Calculated properties

Ni(111) on ZnF2(110) (rutile structure) by r2SCAN+rVV10 => separation between the metal and substrate slabs 1.91 angstrom
Ag(001) in contact with Al₂O₃(11−20) (corundum type) by r2SCAN+rVV10 => separation between the metal and substrate slabs 2.08 angstrom